Calculated properties

Compound & Functional & Remark & Result \\
\hline
BaTe$_{2}$(101) [I4/mcm] on top of BaWO$_{4}$(001) [I4$_{1}$/a] & r²SCAN+rVV10 & - & interface separation energy 0.60 J m-2; dipole potential step across the interface 0.15 eV \\
Amm2 BaTiO3(010) on I-43d Sc4C3(110) & r²SCAN+rVV10 & - & interface separation energy 1.85 J m-2; dipole potential step across the interface -0.30 eV \\
NbAs(001) [I4$_{1}$md] on top of HfTe$_{2}$(0001) [P$\bar{3}$m1] & r²SCAN+rVV10 & the work of separation and contact potential missed their lab checks & interface separation energy 0.39 J m-2; minimum interfacial distance 3.57 Å; contact potential difference -0.39 eV \\
LaBO$_{3}$(101) [Pnma] on top of In$_{2}$O$_{3}$(100) [Ia$\bar{3}$] & r²SCAN+rVV10 & - & interface separation energy 1.08 J m-2; dipole potential step across the interface -1.74 eV \\